Simulation summary

| Crystal | Space group | Functional | Remark | Mean distance from Li to its 6 nearest neighbours [Å] |
|---|---|---|---|---|
| Br$_8$CdLi$_5$Na | Immm | DFT-PBEsol | - | 2.751 |
| Li2CoAlO4 | C2/m | DFT-PBEsol | - | 2.090 |
| Cu$_2$Hf$_4$LiNaSe$_{10}$ | Amm2 | DFT-PBE | - | 2.820 |
| C$_3$LiN$_3$Na$_2$O$_3$ | Cm | DFT-PBE | doubtful | 2.391 |
| Co$_2$CuLiO$_8$ | Immm | DFT-PBEsol | - | 1.936 |